First-principles data

1. tantalum platinum nitride (Ta3PtN) (Pm-3m, No. 221): BEEF-vdW atomic volume 15.1 Å³/atom
2. 3R-TaSe2 (R3m), at 4 GPa: rVV10 mean density of states in a window of roughly ±0.2 eV centred on EF 0.816 states/eV per atom, Fermi velocity averaged over the Fermi surface 2.730 10⁵ m/s